{"compound": "rhombohedral Ca₂Pd₃O₈", "space_group": "#166", "system": "calculated at 600 K", "method": "r2SCAN meta-GGA", "lattice thermal conductivity along the a axis within a single 100 nm grain [W/m·K]": 9.6, "phonon thermal conductivity in the b direction inside one 100 nm grain [W/m·K]": 9.6, "κ_L ∥ c (within one 100 nm grain) [W/m·K]": 4.8}
{"compound": "orthorhombic La₂OTe₂", "space_group": "#72", "system": "calculated at 300 K", "method": "r2SCAN+rVV10", "lattice thermal conductivity along the a axis within a single 100 nm grain [W/m·K]": 1.4, "phonon thermal conductivity in the b direction inside one 100 nm grain [W/m·K]": 1.2, "κ_L ∥ c (within one 100 nm grain) [W/m·K]": 2.7}
{"compound": "tetragonal Cu₄TiS₄", "space_group": "#121", "system": "calculated at 300 K", "method": "r2SCAN meta-GGA", "lattice thermal conductivity along the a axis within a single 100 nm grain [W/m·K]": 2.2, "phonon thermal conductivity in the b direction inside one 100 nm grain [W/m·K]": 2.2, "κ_L ∥ c (within one 100 nm grain) [W/m·K]": 1.6}
{"compound": "ZnFe(PO4)2", "space_group": "P21/m", "system": "at 300 K", "method": "r2SCAN+U", "remark": "metallic, and in good metals electrons carry most of the heat; the lattice part leaves out scattering by electrons, so may be too high", "lattice thermal conductivity along the a axis within a single 100 nm grain [W/m·K]": 2.3, "phonon thermal conductivity in the b direction inside one 100 nm grain [W/m·K]": 2.3, "κ_L ∥ c (within one 100 nm grain) [W/m·K]": 2.0}
{"compound": "monoclinic yttrium oxytungstate", "system": "calculated at 600 K", "method": "r2SCAN meta-GGA", "lattice thermal conductivity along the a axis within a single 100 nm grain [W/m·K]": 2.2, "phonon thermal conductivity in the b direction inside one 100 nm grain [W/m·K]": 2.5, "κ_L ∥ c (within one 100 nm grain) [W/m·K]": 2.1}
{"compound": "tetragonal LaZnPO", "space_group": "#129", "system": "calculated at 600 K", "method": "r2SCAN meta-GGA", "lattice thermal conductivity along the a axis within a single 100 nm grain [W/m·K]": 4.0, "phonon thermal conductivity in the b direction inside one 100 nm grain [W/m·K]": 4.0, "κ_L ∥ c (within one 100 nm grain) [W/m·K]": 1.1}
{"compound": "monoclinic BiCrSe₃", "space_group": "#11", "system": "calculated at 300 K", "method": "r2SCAN+rVV10", "lattice thermal conductivity along the a axis within a single 100 nm grain [W/m·K]": 2.4, "phonon thermal conductivity in the b direction inside one 100 nm grain [W/m·K]": 4.3, "κ_L ∥ c (within one 100 nm grain) [W/m·K]": 0.37}
{"compound": "monoclinic RhSeF", "space_group": "#12", "system": "calculated at 600 K", "method": "r2SCAN+rVV10", "lattice thermal conductivity along the a axis within a single 100 nm grain [W/m·K]": 2.3, "phonon thermal conductivity in the b direction inside one 100 nm grain [W/m·K]": 11, "κ_L ∥ c (within one 100 nm grain) [W/m·K]": 5.9}
{"compound": "monoclinic Mn₂(SO₄)(OH)₂", "space_group": "#15", "system": "calculated at 300 K", "method": "r2SCAN+U", "lattice thermal conductivity along the a axis within a single 100 nm grain [W/m·K]": 1.8, "phonon thermal conductivity in the b direction inside one 100 nm grain [W/m·K]": 1.8, "κ_L ∥ c (within one 100 nm grain) [W/m·K]": 1.7}
{"compound": "triclinic MnGa₂SeS₃", "space_group": "#1", "system": "calculated at 300 K", "method": "r2SCAN meta-GGA", "lattice thermal conductivity along the a axis within a single 100 nm grain [W/m·K]": 3.6, "phonon thermal conductivity in the b direction inside one 100 nm grain [W/m·K]": 3.8, "κ_L ∥ c (within one 100 nm grain) [W/m·K]": 4.9}
{"compound": "monoclinic dilithium manganese silicate", "space_group": "#7", "system": "calculated at 600 K", "method": "r2SCAN+U", "lattice thermal conductivity along the a axis within a single 100 nm grain [W/m·K]": 3.3, "phonon thermal conductivity in the b direction inside one 100 nm grain [W/m·K]": 2.6, "κ_L ∥ c (within one 100 nm grain) [W/m·K]": 3.0}
{"compound": "δ-Y2S3", "space_group": "P21/m", "system": "at 300 K", "method": "r2SCAN meta-GGA", "lattice thermal conductivity along the a axis within a single 100 nm grain [W/m·K]": 1.7, "phonon thermal conductivity in the b direction inside one 100 nm grain [W/m·K]": 3.0, "κ_L ∥ c (within one 100 nm grain) [W/m·K]": 1.4}